Calculated properties

Calculations on half-Heusler HfRhAs (F-43m) with DFT (r2SCAN) yield a nearest neighbours (Hf–Rh) of 2.62 Å and a nearest neighbours (Rh–As) of 2.62 Å.
With DFT (r2SCAN), we obtain for tetragonal YbMnIrGe$_2$ (I-4m2) a nearest neighbours (Ir–Ge) of 2.48 Å, a nearest neighbours (Mn–Ge) of 2.48 Å and a nearest neighbours (Yb–Ge) of 3.10 Å.
With DFT (r2SCAN), we obtain for Sc3Ni7P4 (C2/m) a nearest neighbours (Ni–P) of 2.24 Å and a nearest neighbours (Sc–P) of 2.68 Å.
Calculations on tetragonal Au$_3$Zn (I4$_1$/acd) with DFT (r2SCAN) yield a nearest neighbours (Au–Zn) of 2.69 Å.